[HSE06+D3] U3Si (I4/mcm): spin moment of uranium = 1.15 Bohr magnetons
[AM05] UB4 (P4/mbm): spin moment of uranium = 0.00 Bohr magnetons